First-principles data

rSCAN predicts that a neutral vacancy on the P sublattice in cubic Ga4As3P (#215) (32-atom cell, from the pure elements) (remark: doubtful: it includes the strain energy of another functional's geometry) has a defect formation energy of 4.0 eV.

LAK gives a neutral native Ge interstitial in monoclinic SnGe7SSe7 (#6) (32-atom cell, from the pure elements) (remark: doubtful: it includes the strain energy of another functional's geometry) a defect formation energy of 2.7 eV.